Computed values

## Ba3SrCd4Sb4Br4 (Pm)
PET-MAD-S 1.6 (machine-learned potential) results
formation energy from the elements: -1.40 eV atom⁻¹

## Sr2RuZnO6 (C2/m, No. 12)
r2SCAN+D3(BJ) results
density of electronic states g(E) within roughly 0.4 eV on either side of the Fermi level: 0.326 states/eV per atom
spin polarisation of the electronic states near the Fermi level: 96.26 %
maximum local spin moment: 1.205 μB

## Nb5W4Al (P4/mmm, No. 123), neutral aluminum antisite on the tungsten site (14-fold site), 40-atom cell
optB86b-vdW results
density of electronic states g(E) within roughly 0.4 eV on either side of the Fermi level: 0.680 states/eV per atom

## Hf4Ni3P8 (P-4m2, No. 115), tellurium-for-phosphorus substitution (site 3 of 4), 12.5% Te
r2SCAN results
unit-cell parameter a: 3.607 Å
cell parameter along the c axis: 18.12 Å
avg. dopant–NN distance (2 neighbors): 2.516 Å
relative change in volume per atom: 6.381 %

## Sc3Pt2Ag3 (P-62m, No. 189), (10-10) facet, 12.5 Å film
HSEsol results
theoretical energy band gap: 0.00 eV

## HgZnSSe (R3m), (11-20) surface, 6.0 Å film
r2SCAN results
IP: 5.92 eV

## molybdenum mononitride (P63/mmc, No. 194), zinc-for-molybdenum substitution (site 1 of 2), 1 in 16
HSE06 results
density of electronic states g(E) within roughly 0.4 eV on either side of the Fermi level: 0.280 states/eV per atom

## Pd2CuAl (Pmmm, No. 47)
HSE06 results
density of electronic states g(E) within roughly 0.4 eV on either side of the Fermi level: 0.230 states/eV per atom

## RhPdZnAl (P4mm, No. 99), (110) facet, 8.5 Å film
HSE12s results
remark: doubtful: it includes the strain energy of another functional's geometry
surface formation energy: 1.65 J m⁻²

## KYO2 (P63/mmc), (11-20) surface, 5.1 Å film
TM results
theoretical minimum direct band gap: 1.562 eV

## Ta4ReMo2Ir (Pmmm, No. 47)
r2SCAN results
mean atomic volume: 16.4 A^3/atom

## RbSnCl2I (P-1, No. 2), (110) facet, 13.8 Å film
r2SCAN results
surface formation energy: 0.10 J m⁻²

## Ga2PAs (P21/m), neutral As vacancy, 32-atom cell, from the pure elements
HSE06 results
remark: doubtful: it includes the strain energy of another functional's geometry
formation enthalpy: 2.87 eV

## ordered Hf0.5Zr0.25Ti0.25Te2, neutral vacancy on the tellurium sublattice (next to 2 Hf and 1 Ti) in a sheet, 36-atom cell
PBEsol results
density of electronic states g(E) within roughly 0.4 eV on either side of the Fermi level: 0.393 states/eV per atom

## Rh4ZnGe2 (P4/mmm), neutral Rh vacancy, 28-atom cell
HSEsol results
density of electronic states g(E) within roughly 0.4 eV on either side of the Fermi level: 0.266 states/eV per atom

## LaCu3P2 (C2/m)
PBEsol results
mean atomic volume: 15.7 A^3/atom

## VWGe4 (P4/mmm, No. 123)
HSE06 results
remark: doubtful: it includes the strain energy of another functional's geometry
formation energy from the elements: -0.05 eV atom⁻¹

## Sc3Pd2Al4 (P-6, No. 174)
optB88-vdW results
remark: doubtful: it includes the strain energy of another functional's geometry
formation energy from the elements: -0.78 eV atom⁻¹

## Li2SrSe2 (P-3m1, No. 164)
SG4 results
mean atomic volume: 22.5 A^3/atom

## RuCu5 (C2/m), neutral C interstitial, 30-atom cell
vdW-DF3-opt1 results
density of electronic states g(E) within roughly 0.4 eV on either side of the Fermi level: 0.475 states/eV per atom

## TaVSi2As2 (P4mm, No. 99), neutral arsenic antisite on the silicon site, 24-atom cell
PBEsol+DMFT results
long-time d-shell moment in the paramagnet (maximum over sites): 0.130 μB
largest instantaneous d-shell magnetic moment: 1.815 μB

## FeCo2Pt (P4mm, No. 99), (110) facet, 7.4 Å film
PBEsol results
work function Φ: 4.99 eV

## HfZr2C3 (P-3m1), (10-10) surface, 8.5 Å film
TM results
remark: doubtful: it includes the strain energy of another functional's geometry
surface formation energy: 4.08 J m⁻²

## ordered In0.5Ga0.5Se0.5Te0.5 (P63mc, No. 186), two-dimensional structure, 1 layer
HSE06+D3 results
theoretical energy band gap: 2.41 eV

## ZrV2SnSe8 (P2/m, No. 10), hafnium-for-vanadium substitution (site 1 of 2), 1 in 4
LDA results
density of electronic states g(E) within roughly 0.4 eV on either side of the Fermi level: 0.512 states/eV per atom
spin polarisation of the electronic states near the Fermi level: 50.88 %
net magnetic moment of the simulation cell (spin only): 2.759 μB
maximum local spin moment: 1.429 μB

## MoRu2Al (P4/mmm, No. 123)
vdW-DF3-opt1 results
remark: doubtful: it includes the strain energy of another functional's geometry
formation energy from the elements: -0.35 eV atom⁻¹

## Pd9CuBi2 (P4/mmm)
optB88-vdW results
density of electronic states g(E) within roughly 0.4 eV on either side of the Fermi level: 0.673 states/eV per atom

## Ta2NbMoB4 (Amm2, No. 38)
PBEsol results
density of electronic states g(E) within roughly 0.4 eV on either side of the Fermi level: 0.317 states/eV per atom

## VAl2Cl8 (C2/c, No. 15)
r2SCAN+D3(BJ) results
unit-cell parameter a: 16.90 Å
lattice constant b: 7.556 Å
cell parameter along the c axis: 11.61 Å

## YAu2Ga2 (P4/nmm, No. 129), (100) facet, 6.4 Å film
HISS results
density of electronic states g(E) within roughly 0.2 eV on either side of the Fermi level: 0.497 states/eV per atom

## AuInBi (P63mc, No. 186)
HSE06 results
density of electronic states g(E) within roughly 0.2 eV on either side of the Fermi level: 0.418 states/eV per atom

## ordered PbSi0.5Ge0.5O3 (Fm-3m, No. 225)
AM05 results
mh* (harmonic average over directions): 0.471 m_e
Voigt–Reuss–Hill shear modulus: 125.4 GPa
VRH Young's modulus: 312.3 GPa
maximum phonon frequency at Γ (simulation cell): 768.7 1/cm
Poisson's ratio from the Hill-averaged bulk and shear moduli: 0.245
longitudinal sound velocity vl (polycrystalline): 6.255 km/s